the reaction MoCl5* + Si* → MoCl4* + SiCl* on Si-terminated tetragonal MoSi2(112) precovered with 16.9 Si per nm² (lateral cell area: 1.24 nm²) was studied in optB88-vdW//rev-vdW-DF2 (remark: the same calculation in rev-vdW-DF2 missed its lab check on clean surfaces' barriers; the layer has a lower arrangement that the search missed; the surface itself rearranges; the layer rearranges into a lower form than its reference), where its transition-state destabilization relative to the clean surface, both energies referenced to the gas (positive = less stable) equals 0.20 eV.
A substitutional P impurity at the Si site (P_Si) in 3C-SiC (ground-state configuration in each charge state) was studied in DD-r2SCAN (remark: not checked against measurements), where its triply degenerate eigenvalue of the elastic dipole tensor (q = +1, EF = Ev, > 0 for dilatation of the crystal) equals -3.8 eV.
Within ωB97X-D3(BJ), the transition state of the gas-phase silylation MoH2Cp2 + SiH2Cl2 → MoH(SiHCl2)Cp2 + H2 (singlet PES) is found to have an abs(ν_imag) of 464 1/cm, a d(H–Si) of the additional bond between the reactants of 1.86 angstrom, a H-Si Mayer bond order (extra bond between the reactants) of 0.28 and a Hirshfeld group charge Q of the atoms originating from the first reactant of 0.21 e.
An O atom (bonded to 3 In and 1 Zn at 1.92 to 2.24 Å) in amorphous 4:2:3 indium-gallium-zinc oxide (quenched sample no. 3, free of defects) was studied in HSE06 on r2SCAN geometries (remark: such values missed their lab check; a learned potential made the glass), where its NQCC C_Q for ¹⁷O equals 2.79 MHz.
Within transition-state theory on r2SCAN+rVV10, the reaction SiH3(NiPr2) → SiH3* + NiPr2* (SiH3(NiPr2) = (diisopropylamino)silane) on bare W(110) (1.13 nm² cell, gas at 10 Pa) (remark: this method missed its lab check on sticking probabilities; with estimated vibrations) is found to have a log10 of the pre-exponential factor for the reaction from the adsorbed state in s⁻¹ at 250 °C of 13.3 and a decadic logarithm of the rate coefficient in s⁻¹ for reaction out of the adsorbed state at 250 °C of 7.5.
An In atom (with a share of the trapped electrons; neighbours O at 2.19, 2.21, 2.22, 2.34 and 2.52 Å; nearest metal In at 2.66 Å; 4.64 Å from the defect) at an O vacancy holding one H (charge -1; as H on metal; the missing O was bonded to 1 In, 1 Ga and 1 Zn; nearest metals Zn at 1.5 Å, Ga at 2.0 Å, In at 2.8 Å, In at 3.2 Å and Ga at 3.3 Å) in amorphous InGaZnO4 generated with a cooling rate of 270 K/ps was studied in r²SCAN (remark: such values missed their lab check, which had only other elements; a learned potential made the glass; it may ionize in a larger cell; metals trap two of the electrons, and in HSE06 such forms are almost never as stable as charge +1), where its ¹¹⁵In nuclear quadrupole coupling constant (C_Q) equals -324 MHz and its quadrupolar asymmetry equals 0.79.
the gas-phase dissociation MgEt(NH2)⁻ → MgEt + NH2⁻ was studied in ωB97M-V//ωB97X-D3(BJ) (remark: not checked against measurements), where its dissociation energy D_0 equals 2.99 eV.
the aqueous half-reaction [Cu(C7H3NO4)(H2O)2] + e⁻ ⇌ [Cu(C7H3NO4)(H2O)]⁻ + H2O (ligand, in any protonation state: dipicolinate) was studied in PBE0-D3(BJ)/SMD//B3LYP-D4 with no outer waters and a literature proton hydration energy (remark: the same calculation in ωB97M-V/SMD missed its lab check; the method's mean absolute error on like measurements is 0.38 V), where its E°_red (vs. SHE) equals -0.19 V.
wurtzite Al0.67Sc0.33N with Zn on 2.08% of the cation sites and O on 2.08% of the anion sites (stress-free, one quasi-random Al31Sc16ZnN47O cell) was studied in DFT-LDA, where its longitudinal wave velocity along the c axis at constant electric displacement equals 8.40 km s⁻¹.
a free-standing (010) film of 5 cation layers cut from monoclinic (P21/c) Hf0.5Zr0.5O2 (Hf and Zr in alternate planes, bare) was studied in r2SCAN+rVV10 (remark: the same calculation in HSE06 missed its lab check; it may have no barrier to the lower form; only metastable; the k-mesh can miss a band edge), where its depth of the bulk valence band maximum below the higher of the two surface vacuum levels equals 8.15 eV and its ionization energy from the bulk VBM at the surface with the lower vacuum level equals 7.98 eV.
Within r2SCAN-D4//ωB97X-D3(BJ), the gas-phase dissociative electron attachment e⁻ + Si(tBu)F3 → Si(tBu)F2⁻ + F (remark: not checked against measurements) is found to have a 0 K thermochemical threshold energy of 5.31 eV.
SiF2 adsorbed on Mo(110) was studied in detailed balance with unit sticking on RPBE//rev-vdW-DF2 (remark: the same calculation in rev-vdW-DF2 missed its lab check on binding energies), where its log10 k_des(200 °C) in s⁻¹ equals -3.1, its log10 k_des(300 °C) in s⁻¹ equals 0.3 and its log10 k_des(400 °C) in s⁻¹ equals 2.6.
Within DD-RSH-CAM, Sb on Ti's site in tetragonal BaTiO3 (P4mm) (remark: the perfect host is probably unstable at 0 K; this method missed its lab check) is found to have a donor level (+/0) above Ev of 3.39 eV, a donor level (+/0) below Ec of 0.97 eV, an acceptor level (0/-) above Ev of 4.06 eV and an acceptor level (0/-) below Ec of 0.29 eV.
Cu3Au-type Pb3Na was studied in r2SCAN + Boltzmann transport with electron-phonon scattering (remark: this method missed its lab check on Hall coefficients for a constant mean free path), where its ordinary Hall coefficient for ωcτ ≪ 1 at 295 K (RH < 0 for electrons) equals -0.515 ×10⁻¹⁰ m³/C and its lattice-scattering-limited Hall mobility at 295 K equals 1.7 cm² V⁻¹ s⁻¹.
An interstitial Ge atom (Ge_i) in Si-I (charge +1, spin 1/2, about C3v symmetry, nucleus: Si with 4 Si at 2.35 to 2.41 Å, 2.97 Å from the atom with the most spin, mean of 3 alike) was studied in HSE (remark: this charge is never the stable one; probably depends on the cell's size), where its atomic spin population (Voronoi partitioning) equals 0.017 electrons, its Ns↑ − Ns↓ in the atom's PAW sphere equals 0.002 electrons and its atomic d spin population ρd (PAW sphere) equals 0.003 electrons.
Within RPBE//rev-vdW-DF2, the reaction Ni(acac)2* → Ni(acac)* + acac* on Al/Ni-terminated NiAl(110) precovered with 1.8 acac per nm² (1.64 nm² cell, acac: acetylacetonate) (remark: DFT didn't follow the whole path; the clean surface's value is doubtful; it binds differently on the clean surface) is found to have a transition-state destabilization relative to the clean surface, both energies referenced to the gas (positive = less stable) of 1.35 eV.
dissociative attachment (e + Li(OH) → OH⁻ + Li, gas phase) was studied in B2GP-PLYP-D3(BJ)//ωB97X-D3(BJ) (remark: not checked against measurements), where its 0 K thermochemical threshold energy equals 2.59 eV.
An O atom (bonded to 4 Ga; 3.13 Å from the defect) at an O vacancy (charge 0; the missing O was bonded to 3 Ga; nearest metals Ga at 1.5 Å, Ga at 1.9 Å, Ga at 2.5 Å, Ga at 3.1 Å and Ga at 3.5 Å) in a-GaZnO (Ga:Zn = 5:1) was studied in r²SCAN (remark: such values missed their lab check; a learned potential made the glass), where its NQCC C_Q for ¹⁷O equals 2.43 MHz and its quadrupolar asymmetry equals 0.13.
A free-standing [100] nanowire (d = 0.8 nm) of TaAs (I41md) (Ta5As5 per period, 10 atoms in total) was studied in r²SCAN, where its density of states at the Fermi level equals 0.160 states/(eV atom).
A F–N defect pair (F_O–N_O) in θ-Al2O3 (ground-state configuration in each charge state) was studied in HSE (remark: not checked against measurements), where its ΔEf (q = 0) at a hydrostatic volume change ΔV/V0 = -1.5% equals 83 meV, its ΔEf (q = 0) at a hydrostatic volume change ΔV/V0 = +1.5% equals -83 meV, its formation enthalpy change of the defect in charge state 0 with -2% equibiaxial strain in the (001) plane equals 204 meV, its formation enthalpy change of the defect in charge state 0 with +2% equibiaxial strain in the (001) plane equals -187 meV, its change in defect formation energy at -1% strain under uniaxial stress along [100], charge state 0 equals 24 meV and its change in defect formation energy at +1% strain under uniaxial stress along [100], charge state 0 equals -24 meV.
An O atom (bonded to 3 In; to 4 In without the defect; 1.74 Å from the defect) at an O vacancy (charge +2; the missing O was bonded to 3 In; nearest metals In at 2.2 Å, In at 2.2 Å, In at 2.7 Å, In at 3.4 Å and In at 3.6 Å) in amorphous 3:1:1 indium-gallium-zinc oxide was studied in LAK on r2SCAN geometries (remark: such values missed their lab check; a learned potential made the glass; includes a lasting rearrangement of the glass), where its NQCC C_Q for ¹⁷O equals 5.74 MHz.
an unsupported 5-cation-layer ZrO2 (-101) slab cleaved from the monoclinic P21/c phase (bare surfaces) was studied in r2SCAN+rVV10 (remark: not checked against measurements), where its d_1,2 (cation layers numbered from the surface, mean of both surfaces) equals 1.723 angstrom and its d_2,3 (cation layers numbered from the surface, mean of both surfaces) equals 1.919 angstrom.
Within GGA-PBEsol, Ca/Si co-doped rocksalt AlN with 4.17% Ca and 4.17% Si on the cation sites (zero stress, one Al44Ca2Si2N48 special quasirandom structure (SQS)) (remark: not checked against measurements) is found to have a lattice parameter a of 4.078 angstrom.
Within HSE06-D3(BJ)//r2SCAN+rVV10, the reaction Al* + 3 F* + 3 SiH4(g) → Al vacancy + AlH3(g) + 3 SiH3F(g) at a top Al atom (originally bonded to 5 F) on non-crystalline AlF3 (A = 1.39 nm² per surface cell) (remark: r2SCAN+rVV10 missed its lab check on which materials etch; one site of one small amorphous model) is found to have a ΔE_overall per atom removed of 5.75 eV.